{"compound": "monoclinic RhPoCl", "space_group": "C2/m", "method": "r2SCAN+rVV10", "avg. Bader vol. (Rh) [Å^3]": 17.5, "avg. Bader vol. (Po) [Å^3]": 30.5, "avg. Bader vol. (Cl) [Å^3]": 24.5}
{"compound": "C14H4Cl2N2O6", "space_group": "P21/c", "method": "r2SCAN+rVV10", "ΔE_f [eV atom⁻¹]": -0.12}